DFT results

With HSE06 hybrid DFT, we obtain for Bi2O2Se (I4/mmm) a theoretical band gap of 1.1 eV.